hexagonal MoPt (P6̄m2, no. 187) by GGA-PBE -> mean atomic volume 16 Å³/atom
SnGe2O6 (C222), on the lattice of TiGe2O6 by GGA-PBEsol -> mean distance to the closest neighbouring atom 1.751 angstrom, ⟨d_NN⟩ (Sn site, 4-fold coordination) 1.922 angstrom
tetragonal NaTl (P4/mmm, no. 123), Pm-3m order by GGA-PBE -> density of states N(E) averaged over approximately E_F ± 0.4 eV 0.518 states/eV per atom
CdHgSeTe (P3m1) by MACE-MPA-0 (machine-learned potential) -> Hill shear modulus 12.59 GPa, modulus of elasticity (Hill average) 33.75 GPa, elastic constant C11 55.01 GPa, elastic constant C12 31.90 GPa, elastic constant C13 21.44 GPa, elastic constant C33 58.50 GPa
CdSn3O4, sheet, +2% uniaxial strain in its plane, at right angles to a shortest lattice vector by PW91 (remark: doubtful) -> orientationally averaged effective hole mass (harmonic average) 3.655 m_0
rhombohedral Pb₄S₂SeTe (R3m, no. 160), -3% biaxial strain in the (0001) plane by GGA-PBE -> strain energy 12.60 meV per atom, average in-plane stress (tensile positive) -2.295 GPa
Fe3Ni2 (C2/m), +2.4% biaxial strain in the (100) plane by EAM (force field) -> mean atomic volume 11 Å³/atom
rhombohedral KNbO3 (R3m), +2% uniaxial strain along [0001], other dimensions held by LDA (VWN) -> calculated minimum direct energy gap 3.428 eV
BaSrHf2O6 (Pmm2) by MACE-MPA-0 (machine-learned potential) -> mean atomic volume 15 Å³/atom
orthorhombic Al₃PAs₂ (Imm2, no. 44), +2% uniaxial strain along [010], other dimensions held by GGA-PBEsol (remark: without LO-TO splitting) -> highest-frequency Γ mode without LO–TO splitting 403 cm-1
monoclinic ordered W₀.₈Mo₀.₂C (Cm, no. 8) by r²SCAN -> a-axis length 7.596 angstrom, unit-cell parameter b 2.916 angstrom, unit-cell parameter c 9.895 angstrom, crystal density 14.17 g cm⁻³, mean distance to the closest neighbouring atom 2.199 angstrom, angle β between the conventional lattice vectors a and c 107.6 °
trigonal AlBN₂ (P3m1, no. 156), -3.6% biaxial strain in the (0001) plane, other dimensions held by GGA-PBE -> calculated E_gap 3.7 eV
ordered Ge₀.₅Sn₀.₅I₂, 2D sheet, -0.75% biaxial strain in its plane by PBE+D3(BJ) -> effective mass of electrons 0.26 m_0
FeN (Fm-3m), on the lattice of VN by HSE -> magnetic moment 2.3 Bohr magnetons per atom
trigonal SnO₂ (P3₂21, no. 154) by HSE -> calculated minimum direct energy gap 3.447 eV; vs measured: SnO2 (rutile, P42/mnm): band gap 3.7 eV
Sr4ZrMn3O12 (Cmmm) by r²SCAN -> magnetic moment 0.2 Bohr magnetons per atom